PET-OMat-S (machine-learned potential) run on Fe4B3 in C2/c, monoclinic finished: shear modulus (VRH average) = 141.9 GPa, Hill Young's modulus E_H = 353.8 GPa, ν_H = 0.246, v_L (polycrystal) = 7.712 km/s, isotropic aggregate V_S = 4.474 km/s, θ_D from elastic constants = 722.6 K
GGA-PBE run on IrCoGeSi in P21 (remark: doubtful) finished: shear modulus (VRH average) = 62.23 GPa, Hill Young's modulus E_H = 164.9 GPa, ν_H = 0.325, v_L (polycrystal) = 4.633 km/s, isotropic aggregate V_S = 2.359 km/s, θ_D from elastic constants = 334.2 K
GGA-PBEsol run on HgTe in F-43m, cubic (remark: doubtful: the k-mesh, or the interpolation on it, may be too coarse) finished: shear modulus (VRH average) = 11.19 GPa, Hill Young's modulus E_H = 30.89 GPa, stiffness matrix element C11 = 50.93 GPa, stiffness matrix element C12 = 39.16 GPa, stiffness matrix element C44 = 17.17 GPa, ν_H = 0.381; vs experiment: shear modulus = 14.6 GPa (290 K, Hill average from single-crystal stiffnesses), Young's modulus = 39.4 GPa (290 K, Hill average from single-crystal stiffnesses), C11 = 54.8 GPa (zincblende, 290 K), C12 = 36.76 GPa (single crystal, 290 K, ultrasonic), C44 = 20.4 GPa (single crystal, 290 K), Poisson's ratio = 0.35 (290 K, Hill average from single-crystal stiffnesses)
MACE-MPA-0 (machine-learned potential) run on Ga2AlInO6 in R3, rhombohedral finished: shear modulus (VRH average) = 84.93 GPa, Hill Young's modulus E_H = 220.7 GPa, maximum phonon frequency at Γ (simulation cell) = 650.1 cm-1, mixing energy relative to GaAlO3 and GaInO3 in the R32 structure = 6.294 meV/atom, ν_H = 0.300, v_L (polycrystal) = 7.002 km/s
MACE-MPA-0 (machine-learned potential) run on GeSn2SiO8 in Imm2, orthorhombic finished: shear modulus (VRH average) = 94.01 GPa, Hill Young's modulus E_H = 242.3 GPa, maximum phonon frequency at Γ (simulation cell) = 802.3 cm-1, ν_H = 0.289, v_L (polycrystal) = 7.254 km/s, isotropic aggregate V_S = 3.955 km/s
PET-MAD-S 1.6 (machine-learned potential) run on Hf2Ti2CN3 in R-3m, rhombohedral finished: shear modulus (VRH average) = 145.3 GPa, Hill Young's modulus E_H = 357.5 GPa, stiffness matrix element C11 = 399.1 GPa, stiffness matrix element C12 = 105.6 GPa, stiffness matrix element C13 = 151.1 GPa, stiffness matrix element C33 = 372.5 GPa
EAM (force field) run on NiAgAl2 in C2/m (remark: doubtful: it relaxed to a cell whose proportions differ from the given one's by over 8%) finished: shear modulus (VRH average) = 39.53 GPa, Hill Young's modulus E_H = 106.8 GPa, ν_H = 0.351, v_L (polycrystal) = 5.400 km/s, isotropic aggregate V_S = 2.584 km/s, θ_D from elastic constants = 347.3 K
MEAM (force field) run on CoNiAl2 in P2_1, monoclinic finished: shear modulus (VRH average) = 53.43 GPa, Hill Young's modulus E_H = 142.4 GPa
MACE-MPA-0 (machine-learned potential) run on Mg2AlInP2O10 in P2_1, monoclinic finished: shear modulus (VRH average) = 29.14 GPa, Hill Young's modulus E_H = 75.76 GPa, maximum phonon frequency at Γ (simulation cell) = 1072 cm-1, ν_H = 0.300, v_L (polycrystal) = 5.714 km/s, isotropic aggregate V_S = 3.054 km/s
GGA-PBEsol run on marcasite RuP2 finished: shear modulus (VRH average) = 147.6 GPa, Hill Young's modulus E_H = 358.1 GPa, ν_H = 0.213, v_L (polycrystal) = 8.005 km/s, isotropic aggregate V_S = 4.833 km/s, θ_D from elastic constants = 655.7 K
GGA-PBEsol run on Sn2SiGe3N8 in Pm, monoclinic finished: shear modulus (VRH average) = 57.26 GPa, Hill Young's modulus E_H = 153.5 GPa, maximum phonon frequency at Γ (simulation cell) = 930.1 cm-1, mixing energy relative to Si3Ge3N8 and Sn3Ge3N8 in the Pm structure = 12.97 meV/atom
PET-OMAD-S (machine-learned potential) run on Ta2Si3C5 in R3m, rhombohedral finished: shear modulus (VRH average) = 94.61 GPa, Hill Young's modulus E_H = 246.0 GPa, stiffness matrix element C11 = 372.6 GPa, stiffness matrix element C12 = 101.5 GPa, stiffness matrix element C13 = 123.5 GPa, stiffness matrix element C33 = 407.9 GPa
GFN1-xTB (tight binding) run on SnSi5C6 in Cm, monoclinic finished: shear modulus (VRH average) = 120.1 GPa, Hill Young's modulus E_H = 298.9 GPa, ν_H = 0.244, hardness (Vickers, empirical estimate) = 18.14 GPa
LDA run on CdHg3S2Te2 in Cmm2 finished: shear modulus (VRH average) = 12.84 GPa, Hill Young's modulus E_H = 35.68 GPa, maximum phonon frequency at Γ (simulation cell) = 255.1 cm-1, ν_H = 0.390, v_L (polycrystal) = 3.100 km/s, isotropic aggregate V_S = 1.317 km/s
PET-OMat-S (machine-learned potential) run on In5P4Sb in I-4m2, tetragonal finished: shear modulus (VRH average) = 26.46 GPa, Hill Young's modulus E_H = 67.89 GPa, stiffness matrix element C11 = 93.29 GPa, stiffness matrix element C12 = 23.14 GPa, stiffness matrix element C13 = 40.31 GPa, stiffness matrix element C33 = 74.71 GPa
PET-OMat-S (machine-learned potential) run on Ga3PAsSb in P3m1 finished: shear modulus (VRH average) = 34.17 GPa, Hill Young's modulus E_H = 84.91 GPa, stiffness matrix element C11 = 103.3 GPa, stiffness matrix element C12 = 30.60 GPa, stiffness matrix element C13 = 28.28 GPa, stiffness matrix element C33 = 113.7 GPa
GGA-PBEsol run on Sn5SiGe6 in P31m, trigonal finished: shear modulus (VRH average) = 33.55 GPa, Hill Young's modulus E_H = 83.95 GPa, maximum phonon frequency at Γ (simulation cell) = 359.9 cm-1, mixing energy relative to SiGe and SnGe in the P63mc structure = 8.78 meV/atom, ν_H = 0.251, hardness (Vickers, empirical estimate) = 5.066 GPa
PET-MAD-S 1.6 (machine-learned potential) run on Mg4Ag3Au in Im-3m finished: shear modulus (VRH average) = 31.13 GPa, Hill Young's modulus E_H = 81.79 GPa, maximum phonon frequency at Γ (simulation cell) = 255.5 cm-1, mixing energy relative to MgAu and MgAg in the Pm-3m structure = -16.99 meV/atom, ν_H = 0.314, v_L (polycrystal) = 3.981 km/s
PET-OMat-S (machine-learned potential) run on CdZnSSe in Pmm2, orthorhombic finished: shear modulus (VRH average) = 22.51 GPa, Hill Young's modulus E_H = 59.34 GPa, ν_H = 0.318, v_L (polycrystal) = 4.177 km/s, isotropic aggregate V_S = 2.156 km/s, θ_D from elastic constants = 246.6 K
MACE-MPA-0 (machine-learned potential) run on ThSiO4 in I4_1/amd, tetragonal finished: shear modulus (VRH average) = 60.99 GPa, Hill Young's modulus E_H = 162.0 GPa, stiffness matrix element C11 = 272.3 GPa, stiffness matrix element C12 = 41.39 GPa, stiffness matrix element C13 = 113.1 GPa, stiffness matrix element C33 = 386.1 GPa
GFN1-xTB (tight binding) run on SnGe3Si8 in Cm, monoclinic finished: shear modulus (VRH average) = 35.60 GPa, Hill Young's modulus E_H = 92.77 GPa, ν_H = 0.303, hardness (Vickers, empirical estimate) = 5.376 GPa, v_L (polycrystal) = 6.139 km/s, isotropic aggregate V_S = 3.264 km/s
PET-MAD-S 1.6 (machine-learned potential) run on AgAu3In4N4I4 in C2, monoclinic finished: shear modulus (VRH average) = 15.39 GPa, Hill Young's modulus E_H = 42.38 GPa, maximum phonon frequency at Γ (simulation cell) = 631.4 cm-1, mixing energy relative to AgInNI and AuInNI in the I212121 structure = -2.926 meV/atom
PET-MAD-S 1.6 (machine-learned potential) run on AuCuSn8 in C222, orthorhombic finished: shear modulus (VRH average) = 14.45 GPa, Hill Young's modulus E_H = 39.79 GPa
MACE-MPA-0 (machine-learned potential) run on Li4Zn4AsP3 in P-43m finished: shear modulus (VRH average) = 41.76 GPa, Hill Young's modulus E_H = 104.2 GPa, maximum phonon frequency at Γ (simulation cell) = 354.8 cm-1, mixing energy relative to LiZnP and LiZnAs in the F-43m structure = 1.455 meV/atom, ν_H = 0.248, v_L (polycrystal) = 5.672 km/s